1. wurtzite AlN [P63mc], Mn on Al's site, charge 0, spin 2, about C3v symmetry, nucleus: Al with 4 N at 1.89 to 1.92 Å, 4.93 Å from the atom with the most spin: hybrid DFT (HSE06) (remark: the isotropic part lacks core polarization) principal ²⁷Al hyperfine value (smallest in size) 0.08 MHz, principal ²⁷Al hyperfine value (middle in size) 0.08 MHz, principal ²⁷Al hyperfine value (largest in size) 0.53 MHz